First-principles data

Formula & System & Theory & Remark & Minimum Mo-Rh distance [angstrom] & Minimum Mo-Mo distance [angstrom] & net atomic charge of the Mo solute from Bader analysis [e] & Increase in normal expansion over the pure, solute-free grain boundary [angstrom] \\
\hline
Mo at the Σ3 (112)[1-10] symmetric tilt grain boundary in fcc Rh & substituting for Rh, 5.65 solute atoms per nm² & DFT (r2SCAN) & the solute's site lies off the boundary plane & 2.61 & 2.69 & 0.92 & 0.04 \\